Computed values

At the r²SCAN level, Cu₁₇Mg₇O₂₄ in Pmm2 shows an average volume per atom of 10.0 Å³/atom.
According to r2SCAN+rVV10, C₁₈H₃₂Cl₂CoN₁₂O₄ in P1̄ has an electron effective mass for density of states calculations of 14 m_e, a conduction band effective density of states Nc at room temperature of 1.3e+21 per cm³, an energy offset of the next same-spin conduction band of 1.38 eV, an energy separation to the opposite-spin conduction band minimum of 1.38 eV, a hole density-of-states effective mass of 13 m_e and a hole effective density of states (Nv) at room temperature of 1.2e+21 per cm³.
According to r2SCAN+U, FrCe(SO₄)₂ in P3̄ has a magnetization of 0.050 T.
At the r2SCAN+rVV10 shifted to the HSE06 gap level, Bi₂AuF₁₂ in P1̄ shows a calculated absorption threshold measured from the band-gap energy of 0.19 eV, an energy at which direct absorption first reaches 10 per micrometre of 2.31 eV, a direct optical absorption coefficient α at λ = 589 nm of 0.032 per μm and a theoretical maximum power conversion efficiency of a 0.5 μm thick solar cell from direct absorption of 15.9 %.
At the r2SCAN+U level, RbCeTa2O7 in P4/mmm shows a maximum integrated spin magnetization within an atomic sphere of 0.96 μ_B.
At the r2SCAN+rVV10 level, C₃₂H₂₄Cl₂Cu₂N₄O₆ in P1̄ shows an average volume of nitrogen atoms by Bader partitioning of 12.6 Å³, an average volume of hydrogen atoms by Bader partitioning of 5.5 Å³, an average volume of copper atoms by Bader partitioning of 10.8 Å³, an average volume of carbon atoms by Bader partitioning of 9.7 Å³, an average volume of oxygen atoms by Bader partitioning of 16.6 Å³ and an average volume of chlorine atoms by Bader partitioning of 33.6 Å³.
According to HSE, Li₃DyY₂S₆ in C2/m (remark: 4f levels left out) has a calculated band gap of 2.88 eV.
At the r²SCAN level, BaMg9Ag2 in I41/amd shows an average volume of barium atoms by Bader partitioning of 31.9 Å³, an average volume of magnesium atoms by Bader partitioning of 15.5 Å³ and an average volume of silver atoms by Bader partitioning of 58.4 Å³.